Calculated properties

formula  symmetry  case  method  remark  result
Ti₂Co₂GeTe  #26  (010) facet  r²SCAN  -  work function φ 3.8 eV
Tm2YSiO5N  Cmc21  -  r²SCAN  4f moments left out  magnetization M 0.0 μB per atom
GaAl2N3  P61  -  r²SCAN  -  atomic volume 11 Å³ per atom
CsSc3O5  C2/m  -  r2SCAN+rVV10  -  formation energy per atom -3.5 eV/atom